Calculated properties

With LDA, we obtain for CaMg2Y3Te3Se3 (#8) (remark: doubtful: it includes the strain energy of another functional's geometry) a mixing energy relative to CaYTeSe and MgYTeSe in the R3m structure of 11.08 meV per atom.